Simulation summary

intermetallic Fe5CoNi4 [P2/m]
functional: GGA-PBEsol
electronic density of states near the Fermi level (within about 0.2 eV): 0.798 states/eV per atom
spin polarization near E_F: -30.76 %
largest on-site spin moment: 2.512 μ_B

CuSbF2Br2 [P4mm]
functional: PBE+D3
electronic density of states near the Fermi level (within about 0.2 eV): 0.115 states/eV per atom

ordered In0.5Ga0.5As [R-3m]
functional: r²SCAN
electronic density of states near the Fermi level (within about 0.2 eV): 0.556 states/eV per atom
average band velocity magnitude at E_F: 7.437 10⁵ m/s

TaWSe4 [Cmmm]
functional: GGA-PBE
electronic density of states near the Fermi level (within about 0.2 eV): 0.662 states/eV per atom